With r²SCAN+rVV10, we obtain for Ra2PbSn2S5 (Pc) a total magnetic moment per atom of 0.00 μB per atom.
Calculations on Ta6CN2 (P312) with r2SCAN yield a total magnetic moment per atom of 0.00 μB per atom.
Calculations on monoclinic Cu₂NiO₃ (C2/c) with r2SCAN yield a total magnetic moment per atom of 0.00 μB per atom.
Calculations on tetragonal Mn₃NRu (P4̄m2) with PBE yield a total magnetic moment per atom of 0.00 μB per atom.
Calculations on tetragonal Bi₂CoTi₄ (I4/mcm) with r2SCAN (remark: the magnetic order is undecided) yield a total magnetic moment per atom of 0.00 μB per atom.
Calculations on Ba2CrF6 (Pmmm) with r²SCAN+U yield a total magnetic moment per atom of 0.00 μB per atom.
With r2SCAN, we obtain for monoclinic NiSSe (P2/m) a total magnetic moment per atom of 0.00 μB per atom.
With r2SCAN, we obtain for orthorhombic Li₂O₆SiTe (Pnn2) a total magnetic moment per atom of 0.00 μB per atom.
Calculations on cubic CoMn₃Si (P2₁3) with PBE yield a total magnetic moment per atom of 0.00 μB per atom.
Calculations on monoclinic BLi₃N₂ (C2/m) with r2SCAN yield a total magnetic moment per atom of 0.00 μB per atom.
With r²SCAN+U, we obtain for Na2MnBr4 (Cmmm) (remark: the magnetic order is undecided) a total magnetic moment per atom of 0.71 μB per atom.
Calculations on orthorhombic B₂Co₈LuTh (Cmmm) with r2SCAN yield a total magnetic moment per atom of 0.64 μB per atom.
Calculations on monoclinic CsSe₄TlY₂ (P2/m) with r²SCAN+rVV10 yield a total magnetic moment per atom of 0.00 μB per atom.
With r2SCAN, we obtain for MnSc2S4 (Fd-3m) a total magnetic moment per atom of 0.00 μB per atom.
With HSEsol, we obtain for Cs2ThBr6 (Fm-3m) a total magnetic moment per atom of 0.00 μB per atom.
With r²SCAN+rVV10, we obtain for monoclinic F₂Na (C2/m) a total magnetic moment per atom of 0.00 μB per atom.
With r2SCAN, we obtain for tetragonal LaPt₂Si (I4₁/amd) a total magnetic moment per atom of 0.00 μB per atom.
Calculations on monoclinic NbO₄Sc (C2/m) with r2SCAN yield a total magnetic moment per atom of 0.00 μB per atom.
Calculations on LuRh3H (Pm-3m) with r2SCAN yield a total magnetic moment per atom of 0.00 μB per atom.
With r2SCAN, we obtain for monoclinic B₄LiNi₄Y (C2) a total magnetic moment per atom of 0.00 μB per atom.
Calculations on cubic BFe₄Zr₈ (Fd3̄m) with PBEsol (remark: the magnetic order is undecided) yield a total magnetic moment per atom of 0.00 μB per atom.
With r2SCAN, we obtain for rhombohedral Be₄Li₅N₃ (R3̄m) a total magnetic moment per atom of 0.00 μB per atom.
Calculations on tetragonal BiLaTe (P4/nmm) with r²SCAN+rVV10 yield a total magnetic moment per atom of 0.00 μB per atom.
With r2SCAN, we obtain for hexagonal AsBi₂Ca₆ (P6̄2m) a total magnetic moment per atom of 0.33 μB per atom.
With r²SCAN+rVV10, we obtain for rhombohedral BiS₃Tl₃ (R3m) a total magnetic moment per atom of 0.00 μB per atom.
Calculations on SrMn2OF4 (I41/a) with r²SCAN+U yield a total magnetic moment per atom of 0.00 μB per atom.
Calculations on rhombohedral BaC₂MnO₆ (R3̄c) with r2SCAN yield a total magnetic moment per atom of 0.00 μB per atom.
Calculations on orthorhombic PdSnSr (Pnma) with PBE yield a total magnetic moment per atom of 0.00 μB per atom.
With r²SCAN+D4, we obtain for triclinic Br₆NbSe₂Si (P1) a total magnetic moment per atom of 0.00 μB per atom.
Calculations on rhombohedral GaIn₂MnO₆ (R3m) with r2SCAN yield a total magnetic moment per atom of 0.00 μB per atom.
With r2SCAN, we obtain for rhombohedral As₇Ce₂Mg₈ (R3̄m) (remark: the magnetic order is undecided) a total magnetic moment per atom of 0.00 μB per atom.
With r²SCAN+rVV10, we obtain for Sc2Sb (P4/nmm) (remark: the magnetic order is undecided) a total magnetic moment per atom of 0.13 μB per atom.